DFT results

hexagonal NbAu2 (10-10)/tetragonal TbPO4 (100) contact / r2SCAN+rVV10 with HSE06 band edges (remark: this method failed a lab check: a barrier's change between two metals on one substrate; 4f levels left out) / barrier height ΦBn: 3.37 eV / barrier height ΦBp: 4.54 eV
Hf2Pd/6H-SiC (000-1) / r2SCAN with HSE06 band edges (remark: this method failed its lab check) / barrier height ΦBn: 0.83 eV / barrier height ΦBp: 2.08 eV
HfRu/Ge (110) / r2SCAN with HSE06 band edges (remark: this method failed its lab check) / barrier height ΦBn: 0.43 eV / barrier height ΦBp: 0.22 eV
LaPt5/ZnTe (110) / r2SCAN with HSE06 band edges (remark: this method failed its lab check) / barrier height ΦBn: 1.11 eV / barrier height ΦBp: 0.85 eV
Fm-3m NiSi2(110) on F-43m GaSb(110) / r2SCAN+rVV10 with HSE06 band edges (remark: this method failed a lab check: a barrier's change between two metals on one substrate) / barrier height ΦBn: 0.45 eV / barrier height ΦBp: 0.16 eV
RuGa on Si(110) / r2SCAN with HSE06 band edges (remark: this method failed its lab check) / barrier height ΦBn: 0.66 eV / barrier height ΦBp: 0.46 eV
Y3Ge5/GaSb (100) / r2SCAN with HSE06 band edges (remark: this method failed a lab check: a barrier's change between two contacts on one III–V crystal; this method failed a lab check: a barrier's change between two nitrides or other such compounds on Si or Ge) / barrier height ΦBn: 0.09 eV / barrier height ΦBp: 0.45 eV
a-La0.9Ca0.1O1.45 deposited on Si / r2SCAN with hybrid band edges (remark: a learned potential made the glass; this method failed its lab check) / ΔEc (La0.9Ca0.1O1.45 minus Si): 1.437 eV / ΔEv (barrier for holes from Si into La0.9Ca0.1O1.45): 2.209 eV
hexagonal Ti2AlC (0001)/tetragonal Ba4Sb2O (001) contact / r2SCAN+rVV10 with HSE06 band edges (remark: this method failed a lab check: a barrier's change between two metals on one substrate) / barrier height ΦBn: -0.15 eV / barrier height ΦBp: 1.11 eV
Ni3Sb on AlN(10-10) / r2SCAN with HSE06 band edges (remark: this method failed its lab check) / barrier height ΦBn: 2.90 eV / barrier height ΦBp: 2.71 eV
Pd3Pb/GaN (10-10) / r2SCAN with HSE06 band edges (remark: this method failed its lab check) / barrier height ΦBn: 1.69 eV / barrier height ΦBp: 1.46 eV
Fd-3m YNi2(110) on F-43m GaAs(110) / r2SCAN+rVV10 with HSE06 band edges (remark: this method failed a lab check: a barrier's change between two metals on one substrate) / barrier height ΦBn: 0.86 eV / barrier height ΦBp: 0.45 eV
amorphous Ta2Zr2O9 on 4H-SiC / r2SCAN with hybrid band edges (remark: a learned potential made the glass; this method failed a lab check: barrier for electrons) / ΔEc (Ta2Zr2O9 minus 4H-SiC): 0.323 eV
Cmcm YSi(111) on Pca21 Bi2MoO6(110) / r2SCAN+rVV10 with HSE06 band edges (remark: this method failed a lab check: a barrier's change between two metals on one substrate) / barrier height ΦBn: 0.07 eV / barrier height ΦBp: 2.97 eV
Rh(001) on CaTiO3(100) (orthorhombic perovskite structure) / r2SCAN+rVV10 with HSE06 band edges / barrier height ΦBn: 0.47 eV
PdIn/6H-SiC (000-1) / r2SCAN with HSE06 band edges (remark: this method failed its lab check) / barrier height ΦBn: 1.32 eV / barrier height ΦBp: 1.59 eV